Formula  Space group  System  Functional  Strain-induced change in total energy [meV per atom]  Average in-plane normal stress (+ tensile, − compressive) [GPa]
Al6TaTi  P4/mmm  biaxially strained by +0.5% in the (001) plane  EAM (force field)  0.138  0.328